Simulation summary

Mg3Rh4V (110) in P4/mmm (slab thickness = 6.5 Å) was studied in HSE06 hybrid DFT (remark: doubtful), where its magnetization M equals 0.26 Bohr magnetons per atom.
Co2NbNi in R-3m was studied in vdW-DF2, where its magnetization M equals 0.10 Bohr magnetons per atom.
FeGeNb (001) in Pnma (slab thickness = 10.5 Å) was studied in r²SCAN+rVV10, where its magnetization M equals 0.88 Bohr magnetons per atom.
Mg4CuO5 in I4/mmm was studied in GGA-PBEsol, where its magnetization M equals 0.08 Bohr magnetons per atom.
Within GGA-PBEsol, Co3Ni2Pt (11-20) in P3m1 (slab thickness = 7.7 Å) is found to have a magnetization M of 1.16 Bohr magnetons per atom.
The (001) surface of Mg2CuAs2O8 in P-1 (6.2 Å film) was studied in r2SCAN meta-GGA, where its magnetization M equals 0.08 Bohr magnetons per atom.
Within HSE06 hybrid DFT, SrV2MoO8 in C2/m is found to have a magnetization M of 0.17 Bohr magnetons per atom.
The (010) surface of Mn2TiSe4 in Cm (3.5 Å film) was studied in GGA-PBEsol, where its magnetization M equals 1.43 Bohr magnetons per atom.
A (100) film of CaVO3 (about 8 Å thick, with Se for the outermost O) was studied in r2SCAN meta-GGA, where its magnetization M equals 0.20 Bohr magnetons per atom.
The (100) surface of YbFe2Ge2 in I4/mmm (5.8 Å film) was studied in HSE06 hybrid DFT (remark: doubtful: the result may owe much to the strain of another method's geometry), where its magnetization M equals 0.95 Bohr magnetons per atom.
Within GGA-PBEsol, Co3Rh2 (101) in I4/mmm (slab thickness = 10.3 Å) is found to have a magnetization M of 1.12 Bohr magnetons per atom.
Within r2SCAN meta-GGA, CoFe2Pt3 (010) in Cmmm (slab thickness = 11.4 Å) is found to have a magnetization M of 1.64 Bohr magnetons per atom.
AuCo3Sn2 (10-10) in P-3m1 (slab thickness = 3.7 Å) was studied in r²SCAN+rVV10, where its magnetization M equals 0.98 Bohr magnetons per atom.
Within r2SCAN meta-GGA, Fe4NiPt4 in I4/mmm is found to have a magnetization M of 1.62 Bohr magnetons per atom.
Within HSE06 hybrid DFT, CMn2Zn (11-20) in R3m (slab thickness = 5.6 Å) is found to have a magnetization M of 1.52 Bohr magnetons per atom.
A (10-10) thin film of AlMg3Y3Zn2 (thickness t ≈ 13 Å (ordered-cell indices), Gd substitution at the outermost Y sites) was studied in r2SCAN meta-GGA, where its magnetization M equals 0.96 Bohr magnetons per atom.
Within DFT-LDA, H6K2Mn (110) in Fm-3m (slab thickness = 11.4 Å) is found to have a magnetization M of 0.33 Bohr magnetons per atom.
CrSe8Te3 in P-3m1 was studied in r²SCAN+rVV10, where its magnetization M equals 0.17 Bohr magnetons per atom.
Within GGA-PBEsol, Mn6WCr in Amm2 is found to have a magnetization M of 0.66 Bohr magnetons per atom.
Within GAM, CuNi5 (11-20) in P-6m2 (slab thickness = 7.4 Å) is found to have a magnetization M of 0.55 Bohr magnetons per atom.
Fe2NiPd (100) in I4/mmm (slab thickness = 9.0 Å) was studied in HSE06 hybrid DFT (remark: doubtful: the cells may be in different spin or electronic states, so their differences needn't come from the stated change), where its magnetization M equals 1.89 Bohr magnetons per atom.
Within r2SCAN meta-GGA, Al4CoRhRu2 (11-20) in R3m (slab thickness = 4.2 Å) is found to have a magnetization M of 0.31 Bohr magnetons per atom.
The (100) surface of YVO3 in Pnma (5.6 Å film) was studied in HSE06 hybrid DFT, where its magnetization M equals 0.40 Bohr magnetons per atom.
Within v2-sregTM, Al4CrRu5 (101) in P4/mmm (slab thickness = 11.6 Å) is found to have a magnetization M of 0.19 Bohr magnetons per atom.
The (100) face of EuC2 (europium dicarbide) in I4/mmm (slab thickness = 9.5 Å) was studied in HISS, where its magnetization M equals 2.29 Bohr magnetons per atom.
Within r2SCAN meta-GGA, FeIr2 (001) in C2/m (slab thickness = 12.1 Å) (remark: not the ground state) is found to have a magnetization M of 1.08 Bohr magnetons per atom.
Within LDA+U, a (001) thin film of Cu3V2O8 (copper(II) orthovanadate) (slab thickness of about 12 Å) (remark: doubtful) is found to have a magnetization M of 0.15 Bohr magnetons per atom.
Within rMS-RPBEl, Mg13Mn (110) in C2/m (slab thickness = 14.2 Å) (remark: not the ground state) is found to have a magnetization M of 0.24 Bohr magnetons per atom.
A (101) thin film of Cl2Co2O4Sr3 (~8 Å thick, outermost Co replaced by Mn) was studied in GAM, where its magnetization M equals 0.63 Bohr magnetons per atom.
Cl4I2K2Mn in I4/mmm was studied in N12, where its magnetization M equals 0.33 Bohr magnetons per atom.
The (010) surface of CrNiP in Pnma (7.0 Å film) was studied in GGA-PBEsol (remark: not the ground state), where its magnetization M equals 0.81 Bohr magnetons per atom.
Within GGA-PBEsol, La3IrO7 in Cmcm is found to have a magnetization M of 0.17 Bohr magnetons per atom.